First-principles data

Within the Wannier-Mott model (on r2SCAN's masses and permittivity), hexagonal YHSe (space group P6̄m2, #187) (remark: by the Wannier-Mott model) is found to have a computed exciton binding energy E_b accounted for in the optical band gap of 0.03 eV.
Within the Wannier-Mott model (on r2SCAN's masses and permittivity), orthorhombic ZnIrSbS₂ (space group Pca2₁, #29) (remark: by the Wannier-Mott model) is found to have a computed exciton binding energy E_b accounted for in the optical band gap of 0.06 eV.
Within the Wannier-Mott model (on r2SCAN's masses and permittivity), orthorhombic ordered Ga₀.₅Al₀.₅P (space group Pmc2₁, #26) (remark: by the Wannier-Mott model) is found to have a computed exciton binding energy E_b accounted for in the optical band gap of 0.03 eV.
GeSe2 (space group I-42d) was studied in the Wannier-Mott model (on r2SCAN's masses and permittivity) (remark: by the Wannier-Mott model), where its computed exciton binding energy E_b accounted for in the optical band gap equals 0.07 eV.
Within the Wannier-Mott model (on r2SCAN's masses and permittivity), hexagonal Ga₂AlP₃ (space group P6₃mc, #186) (remark: by the Wannier-Mott model) is found to have a computed exciton binding energy E_b accounted for in the optical band gap of 0.02 eV.
Within the Wannier-Mott model (on r2SCAN's masses and permittivity), BaYZrN3 (space group C2/c) (remark: by the Wannier-Mott model) is found to have a computed exciton binding energy E_b accounted for in the optical band gap of 0.10 eV.
Within the Wannier-Mott model (on r2SCAN's masses and permittivity), zinc-blende ruthenium carbide (remark: by the Wannier-Mott model) is found to have a computed exciton binding energy E_b accounted for in the optical band gap of 0.00 eV.
Within the Wannier-Mott model (on r2SCAN's masses and permittivity), monoclinic BeAl₄Te₇ (space group P2₁, #4) (remark: by the Wannier-Mott model) is found to have a computed exciton binding energy E_b accounted for in the optical band gap of 0.07 eV.
orthorhombic MgZnAl₂Sb₂Te₂ (space group Pmn2₁, #31) was studied in the Wannier-Mott model (on r2SCAN's masses and permittivity) (remark: by the Wannier-Mott model), where its computed exciton binding energy E_b accounted for in the optical band gap equals 0.03 eV.